Computed values

| Compound | Symmetry | Method | a-axis lattice constant [Å] | Lattice parameter b [Å] | c lattice constant [Å] | Mass density [g/cm³] | Average nearest-neighbor distance [Å] |
|---|---|---|---|---|---|---|---|
| CsRbNa2SeS | C2 | HSE06 | 9.712 | 15.78 | 6.860 | 3.350 | 3.099 |